Calculated properties

formula; system; functional; remark; (+1/0) charge transition level above the VBM of 4H-SiC [eV]
interstitial hydrogen near the interfaces of SiO2 on the polar basal faces of 4H-SiC; SiO2/4H-SiC(000-1) C-face interface 2, 3.1 Å into the amorphous SiO2, neighbours 1 O at q = +1 and 1 O at q = -1; DFT (r2SCAN); "one site in one model; one charge is only metastable; its rebonding leaves an atom further out short of a bond; the H stays a proton, with its electrons on the stack's own atoms; the same calculation in HSE06 missed its lab check"; -0.10